AlB₃O₆ (P6₃/m, no. 176) was studied in r2SCAN meta-GGA, where its net moment equals 0.00 μB per atom.
Within PBEsol, with HSE06's band energies, silver iodide (AgI) (P6₃mc, no. 186) is found to have an acoustic phonons' share of the electrons' resistance, to the nearest 5% of 0.00 %, a momentum relaxation time of electrons of 19 fs, an electron mobility from full matrix elements, along the best axis of 180 cm²/(V s), a size of the Seebeck coefficient with 10¹⁸ electrons per cm³, by that model of 330 μV/K, an electrons' density-of-states mass on HSE06's bands of 0.25 mₑ and an electron mobility in the basal plane, where the crystal is tetragonal, trigonal or hexagonal of 99 cm²/(V s).
Within HSE06 hybrid DFT, chalcopyrite ZnSnN₂ is found to have a calculated band gap of 1.18 eV.
the Al₄GeTe(001) surface (P4/nmm, no. 129) was studied in r2SCAN+rVV10, where its work function equals 4.12 eV.
barium calcium oxide (BaCa₃O₄) (R3̄m, no. 166) (temperature: 300) was studied in Boltzmann equation in PET-MAD, on a structure that the potential relaxed and DFT didn't, where its mean lattice thermal conductivity at 300 K by the Boltzmann equation in a learned potential equals 2.07 W/(m K), its lattice thermal conductivity in its best direction at 300 K by the Boltzmann equation in a learned potential equals 2.08 W/(m K), its lattice thermal conductivity in its worst direction at 300 K by the Boltzmann equation in a learned potential equals 2.04 W/(m K), its ratio of the best direction's lattice thermal conductivity to the worst's at 300 K by the Boltzmann equation in a learned potential equals 1.02, its mean lattice thermal conductivity with one isotope of each element at 300 K by the Boltzmann equation in a learned potential equals 2.11 W/(m K) and its mean width of the phonons, as a share of their frequency, at 300 K by the Boltzmann equation in a learned potential equals 3.71 %.
Ga3Al5O12 (R3) was studied in HSE06 hybrid DFT, where its net moment equals 0.00 μB per atom.
zinc manganese oxide (Zn₄MnO₅) (I4̄m2, no. 119) (temperature: 300) was studied in r2SCAN+U (remark: without scattering by spins), where its lattice thermal conductivity in its best direction at 300 K by the Boltzmann equation in r2SCAN+U equals 31.80 W/(m K), its mean lattice thermal conductivity with one isotope of each element at 300 K by the Boltzmann equation in r2SCAN+U equals 31.45 W/(m K), its lattice thermal conductivity along a at 300 K by the Boltzmann equation in r2SCAN+U equals 31.80 W/(m K), its lattice thermal conductivity along b at 300 K by the Boltzmann equation in r2SCAN+U equals 31.80 W/(m K) and its lattice thermal conductivity along c at 300 K by the Boltzmann equation in r2SCAN+U equals 25.04 W/(m K).
Within r2SCAN+U, CuFeO(PO₄) (Pnma, no. 62) is found to have a largest atomic moment of 3.91 μB, a magnetisation of 0.00 T and a lead of parallel spins over the best other order of -57 meV per magnetic atom.
vanadium chromium carbide (V₃Cr₃C) (Fd3̄m, no. 227) was studied in r2SCAN, at 300 K with vibrations, where its volume at 300 K with vibrations by r2SCAN equals 11.53 Å³ per atom.
BaBe₈As₂P₄ (Immm, no. 71) was studied in r2SCAN+rVV10, where its shear modulus equals 65 GPa and its Young's modulus equals 154 GPa.
Within r2SCAN+rVV10, the Ga-Bi compound GaBi (P4/nmm, no. 129) is found to have a bulk modulus of 32 GPa.
Within r2SCAN+rVV10, the (101̄7) surface of silver magnesium cadmium selenide (Ag₂Mg₂CdSe₄) (R3̄m, no. 166) is found to have an ionization potential of 5.53 eV.